Simulation summary

* GaAl4Se7 in Pmn21: HSE06 (remark: doubtful: the average over energy may be far from the value at the Fermi level itself, and can even change the other way) density of states N(E) averaged over approximately E$_F$ ± 0.4 eV 0.225 states/eV per atom
* Ti2CuSn in P4/mmm: r2SCAN+SOC density of states N(E) averaged over approximately E$_F$ ± 0.4 eV 0.952 states/eV per atom
* Mg6In2N in P4/mmm: r²SCAN density of states N(E) averaged over approximately E$_F$ ± 0.4 eV 0.294 states/eV per atom
* BFe$_2$SiY in I4mm, neutral silicon antisite on the boron site, supercell size: 25 atoms: HSE12s density of states N(E) averaged over approximately E$_F$ ± 0.4 eV 0.305 states/eV per atom, spin polarization around the Fermi energy -21.54 %, total magnetic moment per cell 29.81 Bohr magnetons, largest local magnetic moment (spin contribution) 3.246 Bohr magnetons
* As$_4$Ca$_2$NbNi$_3$ in C222: TM density of states N(E) averaged over approximately E$_F$ ± 0.4 eV 0.498 states/eV per atom
* CaPt$_4$Sn$_2$Y in P$\bar{6}$m2, neutral missing tin atom, supercell size: 32 atoms: PBEsol density of states N(E) averaged over approximately E$_F$ ± 0.4 eV 0.483 states/eV per atom
* Hf2Ti5N7 in R-3m, O substituting for N (site 1 of 4), 14.3% O: r2SCAN+SOC density of states N(E) averaged over approximately E$_F$ ± 0.4 eV 0.389 states/eV per atom
* CuSb$_5$Ti$_{10}$ in C2: HSE06 density of states N(E) averaged over approximately E$_F$ ± 0.4 eV 0.531 states/eV per atom
* AgS$_2$SeY$_4$ in P2/m, sulfur-site tellurium (site 2 of 2), 1 of 8 replaced: PBEsol density of states N(E) averaged over approximately E$_F$ ± 0.4 eV 0.526 states/eV per atom
* Bi$_2$CuTi$_4$ in I4/mcm: LDA density of states N(E) averaged over approximately E$_F$ ± 0.4 eV 1.279 states/eV per atom
* Ir$_9$NiTi$_2$ in P4/mmm, neutral hydrogen at an interstitial site, supercell size: 48 atoms: r²SCAN density of states N(E) averaged over approximately E$_F$ ± 0.4 eV 0.862 states/eV per atom
* L12 Ni$_3$Pt in Pm$\bar{3}$m, nickel-site zirconium, 1 of 24 replaced: SOGGA11 density of states N(E) averaged over approximately E$_F$ ± 0.4 eV 1.599 states/eV per atom, spin polarization around the Fermi energy -39.27 %, total magnetic moment per cell 14.32 Bohr magnetons, largest local magnetic moment (spin contribution) 0.663 Bohr magnetons
* Au$_4$Mg$_2$SrY in R$\bar{3}$m: PBEsol density of states N(E) averaged over approximately E$_F$ ± 0.4 eV 0.504 states/eV per atom
* Cu$_2$GeMnTe$_4$ in Fmm2: PBEsol density of states N(E) averaged over approximately E$_F$ ± 0.4 eV 0.305 states/eV per atom, spin polarization around the Fermi energy 8.69 %, largest local magnetic moment (spin contribution) 3.867 Bohr magnetons
* ordered In$_{0.625}$Ga$_{0.375}$Te in I4/mmm, neutral indium antisite on the tellurium site (next to 1 Ga and 5 In), supercell size: 32 atoms: PBEsol density of states N(E) averaged over approximately E$_F$ ± 0.4 eV 0.400 states/eV per atom
* Ba2Au4AlGe3 in P-4m2, Sr substituting for Ba, 25% Sr: HISS density of states N(E) averaged over approximately E$_F$ ± 0.4 eV 0.349 states/eV per atom
* C$_2$SSbZr$_4$ in P$\bar{6}$m2: AM05 density of states N(E) averaged over approximately E$_F$ ± 0.4 eV 0.389 states/eV per atom
* V2AlC MAX phase in P63/mmc, Hf substituting for V, 1 in 16: mBEEF density of states N(E) averaged over approximately E$_F$ ± 0.4 eV 0.534 states/eV per atom
* Li2OsCl6 in R-3, Ta substituting for Os, 1 in 4: LDA density of states N(E) averaged over approximately E$_F$ ± 0.4 eV 0.419 states/eV per atom, spin polarization around the Fermi energy -59.47 %, total magnetic moment per cell 5.001 Bohr magnetons, largest local magnetic moment (spin contribution) 1.194 Bohr magnetons
* B$_2$Ba$_3$Rh$_7$ in C2/m: r2SCAN+D3(BJ)+SOC density of states N(E) averaged over approximately E$_F$ ± 0.4 eV 0.755 states/eV per atom
* N$_4$TaZr$_4$ in I4/m, neutral missing tantalum atom, supercell size: 36 atoms: r2SCAN+SOC density of states N(E) averaged over approximately E$_F$ ± 0.4 eV 0.304 states/eV per atom
* CrMn$_4$O$_8$ in C2/m, neutral manganese interstitial, supercell size: 26 atoms: HSE06 (remark: not the ground state) density of states N(E) averaged over approximately E$_F$ ± 0.4 eV 0.095 states/eV per atom, spin polarization around the Fermi energy 100 %, total magnetic moment per cell 43 Bohr magnetons, largest local magnetic moment (spin contribution) 4.299 Bohr magnetons
* Mn2AlB2 MAB phase in Cmmm, Cr substituting for Al, 1 in 5: r²SCAN density of states N(E) averaged over approximately E$_F$ ± 0.4 eV 0.441 states/eV per atom, spin polarization around the Fermi energy 37.06 %, total magnetic moment per cell 7.982 Bohr magnetons, largest local magnetic moment (spin contribution) 2.243 Bohr magnetons
* AlPtSr$_2$ in R3m, neutral missing platinum atom, supercell size: 28 atoms: PBEsol density of states N(E) averaged over approximately E$_F$ ± 0.4 eV 0.850 states/eV per atom
* ZrTiTa2N4 in Pmm2, neutral Ta-on-Ti antisite, 32-atom cell: r²SCAN density of states N(E) averaged over approximately E$_F$ ± 0.4 eV 0.340 states/eV per atom
* L12 TiPt3 in Pm-3m: PBEsol+SOC density of states N(E) averaged over approximately E$_F$ ± 0.4 eV 0.735 states/eV per atom
* Ag$_3$Cu$_2$ in P4/mmm, silver-site palladium (next to 12 Ag), 1 of 24 replaced: r2SCAN+rVV10 density of states N(E) averaged over approximately E$_F$ ± 0.4 eV 0.273 states/eV per atom
* Au$_3$Ga$_4$Mg$_2$Sr$_2$Zn in Cm: r²SCAN density of states N(E) averaged over approximately E$_F$ ± 0.4 eV 0.325 states/eV per atom, mixing energy relative to SrMgZn$_2$Ga$_2$ and SrMgAu$_2$Ga$_2$ in the P$\bar{3}$m1 structure 0.991 meV per atom
* LaMn$_{12}$ in I4/mmm: PBEsol (remark: doubtful) density of states N(E) averaged over approximately E$_F$ ± 0.4 eV 1.373 states/eV per atom, spin polarization around the Fermi energy -3.75 %, largest local magnetic moment (spin contribution) 1.249 Bohr magnetons
* NiS$_6$Ti$_3$ in R$\bar{3}$, titanium-site platinum (site 2 of 2), 16.7% Pt substitution: BEEF-vdW density of states N(E) averaged over approximately E$_F$ ± 0.4 eV 0.554 states/eV per atom
* Pt$_4$Yb$_3$ in R$\bar{3}$, neutral missing platinum atom (site 2 of 3), supercell size: 28 atoms: PBEsol (remark: doubtful: the average over energy may be far from the value at the Fermi level itself, and can even change the other way) density of states N(E) averaged over approximately E$_F$ ± 0.4 eV 6.861 states/eV per atom
* La$_2$MgSn$_8$ in Cmmm: HSE06 density of states N(E) averaged over approximately E$_F$ ± 0.4 eV 0.443 states/eV per atom